Computed values

r2SCAN predicts that NaFeAlH6 (P312) has a magnetic moment per atom of 0.00 μ_B/atom.
r2SCAN predicts that Ta4Fe3 (P6/mmm) has a magnetic moment per atom of 0.69 μ_B/atom.
rev-vdW-DF2 predicts that C2ONCl (P-1) has a magnetic moment per atom of 0.00 μ_B/atom.
r2SCAN predicts that Ni3Cu13 (Amm2) has a magnetic moment per atom of 0.00 μ_B/atom.
r2SCAN predicts that Rb2Mg2S3 (C2/m) has a magnetic moment per atom of 0.00 μ_B/atom.
r2SCAN gives MgMn6P4 (P-6m2) a magnetic moment per atom of 0.00 μ_B/atom.
r2SCAN predicts that CsCl-type TiOs has a magnetic moment per atom of 0.00 μ_B/atom.
r2SCAN+U gives CeMn2SnO6 (R3) a magnetic moment per atom of 0.00 μ_B/atom.
r2SCAN predicts that Ba3Sn2O7 (I4/mmm) has a magnetic moment per atom of 0.00 μ_B/atom.
r2SCAN+U predicts that Li3CrO4 (Pmn21) has a magnetic moment per atom of 0.12 μ_B/atom.
r2SCAN predicts that LaGe (Cmcm) has a magnetic moment per atom of 0.00 μ_B/atom.
r2SCAN gives Pt3Si (Pm-3m) a magnetic moment per atom of 0.00 μ_B/atom.
HSE06 gives ordered Mg0.5Zn0.5O (Pna21) a magnetic moment per atom of 0.00 μ_B/atom.
r2SCAN+rVV10 predicts that ordered Mg0.2Zn0.8S (I-4) has a magnetic moment per atom of 0.00 μ_B/atom.
r2SCAN predicts that Mg3NbRh4 (Pmmm) has a magnetic moment per atom of 0.00 μ_B/atom.
r2SCAN gives MgPd4H4 (I4/m) a magnetic moment per atom of 0.00 μ_B/atom.
HSE06 gives K2Ag4S3 (C2/m) a magnetic moment per atom of 0.00 μ_B/atom.
HSE06 gives HfV3O9 (Ama2) (remark: the magnetic order is undecided) a magnetic moment per atom of 0.08 μ_B/atom.
r2SCAN predicts that Ir4CuGa3 (I4/mmm) has a magnetic moment per atom of 0.00 μ_B/atom.
r2SCAN predicts that Ru2Si (Pnma) has a magnetic moment per atom of 0.00 μ_B/atom.
r2SCAN predicts that Li2HgSnSe4 (I-42m) has a magnetic moment per atom of 0.00 μ_B/atom.
r2SCAN predicts that Zr5CrSb2 (I4/mcm) has a magnetic moment per atom of 0.00 μ_B/atom.
r2SCAN gives CaTi2SnO6 (Pmm2) a magnetic moment per atom of 0.00 μ_B/atom.
r2SCAN+U gives olivine-type LiMnAsO4 a magnetic moment per atom of 0.00 μ_B/atom.